Computed values

9R perovskite BaSiO3 by DFT-r2SCAN -> mean atomic volume 11.8 Å3/atom
trigonal Hf6CO2 in P-31m, #162, (0001) surface plane by DFT-r2SCAN -> workfunction 3.99 eV
orthorhombic HfGaGe in Cmcm, #63, (021) surface plane by DFT-r2SCAN -> surface energy per unit area 1.38 J m-2
tetragonal Ruddlesden-Popper Sr3Hf2O7 by derived from a search for surface states (r2SCAN) -> fraction of the bulk semilocal band gap retained at the surface 90 %
trigonal SrMg2Bi2 in P-3m1, #164 by HSE06 with spin-orbit coupling -> computed E_gap 0.41 eV
Cu3Mn4ThO12 in Im-3, (310) surface by DFT-r2SCAN -> surface energy per unit area 1.42 J m-2
Fe3Ni5 in I4/mmm by DFT-r2SCAN -> bulk modulus 203 GPa
B19 NbPt, dilute solid solution of copper by DFT-PBEsol -> dilute heat of solution of Cu 0.40 eV, E_sol(Cu) at the solubility limit 0.40 eV, V(cell with one Cu solute) − V(pristine cell) -2.2 Å^3, heat of solution at saturation minus that from the element 0.00 eV
orthorhombic Sr3Zn4Ge4 in Immm, #71, (114) surface plane by DFT-r2SCAN -> workfunction 3.57 eV
orthorhombic Sc3Ag4Al4 in Immm, #71, (107) surface plane by DFT (LDA) -> workfunction 4.18 eV
tetragonal CeScSi in I4/mmm, #139, (001) surface plane by DFT-r2SCAN -> workfunction 2.21 eV
wurtzite LiBr in P63mc, #186 by r2SCAN+rVV10 -> mass density 2.94 g/cm3, energy above the lowest-energy combination of other phases 13 meV/atom, cohesive energy (E_coh) 3.27 eV/atom; vs experiment: LiBr (cubic, Fm-3m): density = 3.46 g/cm³ (298 K); LiBr (rock salt, Fm-3m): cohesive energy = 3.1 eV per atom